First-principles data

With r²SCAN, we obtain for tetragonal mercury(II) oxide a shear modulus of 12 GPa and an elastic modulus of 36 GPa.

With r²SCAN, we obtain for tetragonal ZnIn2SnP4 (I-4) a shear modulus of 39 GPa and an elastic modulus of 98 GPa.

Calculations on trigonal Ni25Si9 (P-3) with DFT-LDA yield a shear modulus of 73 GPa and an elastic modulus of 198 GPa.

Calculations on rhombohedral potassium ytterbium diselenide (KYbSe2) (R-3m) with r2SCAN+rVV10 yield a shear modulus of 23 GPa and an elastic modulus of 58 GPa.

Calculations on Sr2Ni5Cu12 (R-3m) with r²SCAN yield a shear modulus of 55 GPa and an elastic modulus of 143 GPa.

Calculations on tetragonal Li2BaS2 (I4/mmm) with r2SCAN+rVV10 yield a shear modulus of 31 GPa and an elastic modulus of 77 GPa.

With r²SCAN, we obtain for monoclinic AgHg2InSe4 (Cm) a shear modulus of 13 GPa and an elastic modulus of 36 GPa.

With r²SCAN, we obtain for monoclinic Zr2Fe3Ni4 (C2/m) a shear modulus of 60 GPa and an elastic modulus of 160 GPa.

With r²SCAN, we obtain for monoclinic Mn7Fe3 (P2_1) a shear modulus of 53 GPa and an elastic modulus of 130 GPa.

Calculations on Co2CuGe2 (Pnma) with r²SCAN yield a shear modulus of 58 GPa and an elastic modulus of 154 GPa.

Calculations on monoclinic Ba2NbO(PO4)2F (P2_1) with r²SCAN yield a shear modulus of 28 GPa and an elastic modulus of 70 GPa.

With r²SCAN, we obtain for spinel mercury indium sulfide a shear modulus of 23 GPa and an elastic modulus of 62 GPa.

With r2SCAN+rVV10, we obtain for tetragonal AgCuZnSnS4 (I-4) a shear modulus of 23 GPa and an elastic modulus of 63 GPa.

Calculations on orthorhombic HfGa (Pbcm) with r²SCAN yield a shear modulus of 83 GPa and an elastic modulus of 206 GPa.

With r²SCAN, we obtain for stannite CuZn2InS4 a shear modulus of 31 GPa and an elastic modulus of 83 GPa.

Calculations on La4Ni3O8 (I4/mmm) with r2SCAN+U yield a shear modulus of 60 GPa and an elastic modulus of 159 GPa.

With r²SCAN, we obtain for α-zirconium(IV) sulfate a shear modulus of 41 GPa and an elastic modulus of 106 GPa.

Calculations on cubic SrNbO3 with r2SCAN+rVV10 yield a shear modulus of 92 GPa and an elastic modulus of 238 GPa.

With r2SCAN+U, we obtain for monoclinic TiTaSbO6 (Cc) a shear modulus of 69 GPa and an elastic modulus of 174 GPa.

With GGA-PBEsol, we obtain for monoclinic Ni2Mn3O8 (C2/m) a shear modulus of 83 GPa and an elastic modulus of 213 GPa.

With r²SCAN, we obtain for orthorhombic La3Pd2Al9 (Imm2) a shear modulus of 48 GPa and an elastic modulus of 119 GPa.

With r²SCAN, we obtain for cubic MgPt7 (Fm-3m) a shear modulus of 73 GPa and an elastic modulus of 199 GPa.

Calculations on 1T-TiSeS with r2SCAN+D4 yield a shear modulus of 25 GPa and an elastic modulus of 60 GPa.

Calculations on tetragonal Nb7Re (I4/mmm) with r²SCAN yield a shear modulus of 41 GPa and an elastic modulus of 114 GPa.